First-principles data

An indium substitutional on magnesium (next to 6 Mg and 8 Y) in Mg3Y4Ga in P4/mmm, No. 123 (substituted fraction x = 1/12) was studied in optB86b-vdW (remark: doubtful: it includes the strain energy of another functional's geometry), where its substitution energy E_sub equals -1.1 eV.
Within r2SCAN, Lu substituting for Ti in L12 TiIr3 in Pm-3m (1 in 8) is found to have a substitution energy E_sub of 1.1 eV.
An aluminum substitutional on germanium in Ag2FeGeSe4 in Pm, No. 6 (substituted fraction x = 1/4) was studied in r2SCAN, where its substitution energy E_sub equals -1.6 eV.
Within PBEsol, an indium substitutional on aluminum in Hf3Rh2Al3 in P-62m, No. 189 (substituted fraction x = 1/9) is found to have a substitution energy E_sub of 0.2 eV.
A silver substitutional on ruthenium in Ta3Ru in Fm-3m, No. 225 (substituted fraction x = 1/8) was studied in PET-OMat-S (machine-learned potential), where its substitution energy E_sub equals 2.3 eV.
A manganese substitutional on bismuth in Bi2Ge3O9 in P63/m, No. 176 (substituted fraction x = 1/4) was studied in HSE06, where its substitution energy E_sub equals -0.3 eV.
Within rev-vdW-DF2, a bismuth substitutional on tellurium in 2H-tungsten telluride in P63/mmc, No. 194 (substituted fraction x = 1/16) is found to have a substitution energy E_sub of 1.5 eV.
Within HSE06, an antimony substitutional on selenium (next to 3 Cr and 1 Mn) in AgCr4MnSe8 in I-4m2, No. 119 (substituted fraction x = 1/16) (remark: doubtful: it includes the strain energy of another functional's geometry) is found to have a substitution energy E_sub of 2.2 eV.
A calcium substitutional on sodium (site 2 of 3) in Na2PdO3 in C2/m, No. 12 (substituted fraction x = 1/12) was studied in r2SCAN (remark: doubtful: a missing or small moment may come from starting with too little spin, or none), where its substitution energy E_sub equals -2.5 eV.
A barium substitutional on calcium in Sr3Ca2Sb3 in P63/mcm, No. 193 (substituted fraction x = 1/8) was studied in r2SCAN, where its substitution energy E_sub equals 0.0 eV.
Within PET-OMat-S (machine-learned potential), a gallium substitutional on silicon in Mg2SiTe4 in I-42m, No. 121 (substituted fraction x = 1/8) is found to have a substitution energy E_sub of -0.5 eV.
Within PBEsol, Cl substituting for O (next to 2 Y) in BaY2O4 in Cmcm (1 in 16) is found to have a substitution energy E_sub of 3.0 eV.
Br substituting for S (site 1 of 2) in Pb7S3Se4 in C2/m (1 in 9) was studied in r2SCAN, where its substitution energy E_sub equals 0.2 eV.
A silicon substitutional on germanium in Sr3GeO in Imma, No. 74 (substituted fraction x = 1/8) was studied in PBEsol, where its substitution energy E_sub equals 0.5 eV.
A cobalt substitutional on palladium in PdCuAl2 in Fm-3m, No. 225 (substituted fraction x = 1/8) was studied in MACE-MPA-0 (machine-learned potential), where its substitution energy E_sub equals 0.7 eV.
A germanium substitutional on indium in a sheet of indium monosulfide (substituted fraction x = 1/18) was studied in MACE-MPA-0 (machine-learned potential), where its substitution energy E_sub equals 0.9 eV.
A platinum substitutional on copper in orthorhombic copper germanate (substituted fraction x = 1/6) was studied in r2SCAN+rVV10 (remark: not the ground state), where its substitution energy E_sub equals 1.5 eV.
A manganese substitutional on copper in ScNiCu in I4mm, No. 107 (substituted fraction x = 1/9) was studied in r2SCAN, where its substitution energy E_sub equals 0.2 eV.
A chlorine substitutional on oxygen in ScCuOS in R-3m, No. 166 (substituted fraction x = 1/8) was studied in LDA (remark: doubtful: it includes the strain energy of another functional's geometry), where its substitution energy E_sub equals 4.7 eV.
Bi substituting for Te (next to 4 Cd) in PbCd3Se2Te2 in Cm (1 in 8) was studied in vdW-DF3-opt1 (remark: doubtful: it includes the strain energy of another functional's geometry), where its substitution energy E_sub equals 1.5 eV.
A cobalt substitutional on gallium in MAX-phase Mo2GaC (substituted fraction x = 1/8) was studied in PBEsol, where its substitution energy E_sub equals 1.5 eV.
An aluminum substitutional on zinc (next to 2 Pt and 1 Zn) in Y2PtZn3 in Pmm2, No. 25 (substituted fraction x = 1/24) was studied in HSE06 (remark: doubtful: it includes the strain energy of another functional's geometry), where its substitution energy E_sub equals -0.3 eV.
A potassium substitutional on calcium in ilmenite-type calcium tin oxide (substituted fraction x = 1/6) was studied in r2SCAN+D3(BJ) (remark: doubtful: it includes the strain energy of another functional's geometry), where its substitution energy E_sub equals 5.7 eV.
A gallium substitutional on germanium (site 4 of 6) in SnGe3 in P-6m2, No. 187 (substituted fraction x = 1/36) was studied in SevenNet-0 (machine-learned potential), where its substitution energy E_sub equals 0.0 eV.
A tungsten substitutional on tantalum in TaCoSi in F-43m, No. 216 (substituted fraction x = 1/8) was studied in r2SCAN, where its substitution energy E_sub equals 1.8 eV.
Within PET-MAD-S 1.6 (machine-learned potential), As substituting for P in CaCu2P2 in I4/mmm (1 in 18) is found to have a substitution energy E_sub of 0.3 eV.
Rh substituting for Ru in RuO2 in P42/mnm (1 in 8) was studied in HSE06 (remark: doubtful: it includes the strain energy of another functional's geometry), where its substitution energy E_sub equals 0.3 eV.
Within SG4, a zinc substitutional on indium (site 3 of 3) in In7GaAs8 in I-4m2, No. 119 (substituted fraction x = 1/14) is found to have a substitution energy E_sub of 0.5 eV.
A palladium substitutional on silicon in K2NiF4-type C2S in I4/mmm, No. 139 (substituted fraction x = 1/5) was studied in PBEsol, where its substitution energy E_sub equals 8.3 eV.
Within PET-MAD-S 1.6+D3(BJ) (machine-learned potential), a germanium substitutional on silicon in wurtzite-stannite Cu2HgSiSe4 (substituted fraction x = 1/4) is found to have a substitution energy E_sub of 0.5 eV.
Within PET-OMat-S (machine-learned potential), Mo substituting for Ti in Ti4Co7Ge6 in Im-3m (1 in 8) is found to have a substitution energy E_sub of 1.9 eV.
Ba substituting for La in Rb3LaCl6 in R-3 (1 in 4) was studied in r2SCAN+D3(BJ), where its substitution energy E_sub equals 4.0 eV.